Simulation summary

crystal & system & functional & remark & integrated IR absorption intensity per cell, polarised along the surface normal [km/mol] \\
\hline
(101) surface of α-cristobalite SiO2 with 4.9 Q³ silanols/nm² & band of the bend of CH bonded to two C (the 4th highest in wavenumber of 8 such; 2 modes per cell) at the reacting site after the step O-H* + SiPh(OMe)3 → O-SiPh(OMe)2* + MeOH, simulation cell of 1.6 nm² & rev-vdW-DF2 & not checked against measurements; the product may have lower forms & 2.0 \\